{"compound": "CdZnTe2", "space_group": "P3m1", "method": "GGA-PBE", "energy relative to the P-4m2 phase [meV per atom]": 12.47}
{"compound": "MnP-type PdSi", "space_group": "Pnma", "method": "WC", "DOS within ~0.2 eV of EF [states/eV per atom]": 0.276}
{"compound": "Ba2STe", "space_group": "R-3m", "system": "-0.75% biaxial strain in the (0001) plane", "method": "r²SCAN", "calculated smallest valence-to-conduction band gap at the same k-point [eV]": 2.240}
{"compound": "Ge2SiC", "space_group": "Cm", "method": "r²SCAN", "lattice constant a [Å]": 14.90, "lattice constant b [Å]": 3.153, "unit cell dimension c [Å]": 6.080, "density [g cm⁻³]": 4.399, "mean NN distance [Å]": 2.026, "lattice angle β of the conventional cell [°]": 101.5}
{"compound": "HfVTi2O8", "space_group": "P422", "method": "GGA-PBE", "max. atomic spin moment ms [Bohr magnetons]": 0.918}
{"compound": "InSe", "space_group": "Pnnm", "method": "WC", "calculated smallest valence-to-conduction band gap at the same k-point [eV]": 1.167, "expt.": "InSe (rhombohedral, R3m): smallest direct gap 1.35 eV"}
{"compound": "ordered Sn0.5Ge0.5", "space_group": "P63mc", "system": "-1.2% uniaxial strain along [0001]", "method": "GGA-PBEsol", "lattice constant a [Å]": 4.321, "unit cell dimension c [Å]": 7.002, "density [g cm⁻³]": 5.613, "mean NN distance [Å]": 2.639, "shortest bond length from Sn to its first coordination sphere [Å]": 2.639, "distance from Sn to its farthest first-shell neighbor [Å]": 2.639}
{"compound": "L10 CoPt", "method": "SevenNet-0 (machine-learned potential)", "minimum optical phonon frequency ω_min at the Γ point (imaginary modes negative) [1/cm]": 118.2}
{"compound": "CoPtCuNi", "space_group": "P4mm", "method": "EAM (force field)", "minimum optical phonon frequency ω_min at the Γ point (imaginary modes negative) [1/cm]": 104.7}
{"compound": "rhombohedral Bi", "space_group": "R-3m", "system": "+4.5% shear strain between [1-100] and [0001]", "method": "WC", "remark": "doubtful: the k-mesh, or the interpolation on it, may be too coarse", "DOS within ~0.2 eV of EF [states/eV per atom]": 0.072}
{"compound": "MnVSi2", "space_group": "P21", "system": "-3.6% uniaxial strain along [010]", "method": "MACE-MPA-0 (machine-learned potential)", "atomic volume [Å3/atom]": 12.3}
{"compound": "LaCeH6", "space_group": "R-3m", "method": "GGA-PBEsol", "remark": "doubtful", "DOS within ~0.2 eV of EF [states/eV per atom]": 0.890}